| compound | symmetry | case | functional | remark | result |
|---|---|---|---|---|---|
| 4H-silicon carbide | No. 186 | C-site P adjacent to C-site Cl (P_{C}–Cl_{C}), 4H polytype, charge -1, spin 1/2, on the hexagonal site of C and the quasi-cubic site of C, about C1 symmetry, nucleus: C with 4 Si at 1.84 to 1.89 Å, 1.84 Å from the atom with the most spin | r²SCAN on HSE06 geometries | probably depends on the cell's size; in a test radical the isotropic part was over 25% off the all-electron value | A_iso(¹³C) 25.6 MHz; dipolar ¹³C hyperfine coupling constant T (A∥ = a_iso + 2T) 2.00 MHz |
| C | Fd-3m | Co on C's site, charge -2, spin 3/2, about Td symmetry, nucleus: C with 4 C at 1.54 Å, 4.62 Å from the atom with the most spin, mean of 4 alike | HSE06 | - | A_iso(¹³C) 1.18 MHz; dipolar ¹³C hyperfine coupling constant T (A∥ = a_iso + 2T) 0.15 MHz; Voronoi atomic spin population ρ 0.001 electrons |